LDA run on Rh3Ni3Ru2Al8 in P4mm (remark: doubtful: it includes the strain energy of another functional's geometry) finished: energy relative to the P4/mmm ordering with 50% unlike pairs = -8.294 meV atom⁻¹